First-principles data

Formula; Space group; Case; Theory; Result
Al4P2AsSb; Pmm2, No. 25; at 3 GPa; GGA-PBE; "longest distance from Al to its first shell of neighbours 2.606 Å; change in volume -3.946 %"
InGa2Al2P5; Imm2; -; DFT-LDA; longest distance from Al to its first shell of neighbours 2.361 Å